Calculated properties

[r2SCAN+rVV10] wurtzite Al0.67Sc0.33N with Ca on 6.25% of the cation sites and compensating vacancies on 2.08% of the N sites, stress-free, one quasi-random Al29Sc16Ca3N47 cell (remark: this method missed its lab check): electromechanical coupling factor kt² = 19.8 %
[r2SCAN] (Li, Si)-codoped w-AlN with Li on 12.5% and Si on 25% of cation sites, stress-free, one quasi-random Al30Si12Li6N48 cell (remark: the same calculation in r2SCAN+rVV10 missed its lab check): electromechanical coupling factor kt² = 6.2 %
[LDA] gadolinium-doped wurtzite AlN (8.33% of cation sites), (0001) film at -2% biaxial strain, one quasi-random Al44Gd4N48 cell (remark: the same calculation in r2SCAN+rVV10 missed its lab check): electromechanical coupling factor kt² = 5.2 %
[PBEsol] wurtzite AlN in which Si replaces 4.17% of the cations and C replaces 4.17% of the anions, stress-free, one quasi-random Al46Si2C2N46 cell (remark: the same calculation in r2SCAN+rVV10 missed its lab check): electromechanical coupling factor kt² = 7.5 %